Computed values

Crystal  Functional  Remark  Result
amorphous Zr51Mo49  r²SCAN  a learned potential made the glass  material density 7.948 g/cm³; mean coordination 12.723; average nearest-neighbor bond length 3.064 Å; ΔEf 0.158 eV atom⁻¹
a-ZrHfLaOx (Zr:Hf:La = 50:30:20)  r2SCAN+rVV10  a learned potential made the glass  average Z*(Hf) 5.00 e; average Z*(La) 4.36 e; average Z*(O) -2.56 e; average Z*(Zr) 5.01 e
a-Si-Zr-O-N (cation ratio Si:Zr = 93:7, N/(N+O) = 0.76)  r2SCAN+rVV10  a learned potential made the glass  harmonic specific heat at 500 K 0.888 kJ/(kg K); harmonic specific heat at 600 K 0.951 kJ/(kg K)
a-Si-O-N (N/(N+O) = 0.78)  r2SCAN+rVV10  a learned potential made the glass  dielectric constant (electronic part) 3.70; εs 7.63